formula; system; theory; remark; relative activation energy for vacancy hopping vs Cu (barrier difference less binding) [eV]
Li on Cu's site in amorphous Cu50Ta50; mean over sites; PBEsol on r2SCAN geometries; "the same calculation in r2SCAN missed its lab check; a learned potential made the glass; only 1 site gave a value; sites were chosen for an easy hop of the host's atom"; -0.38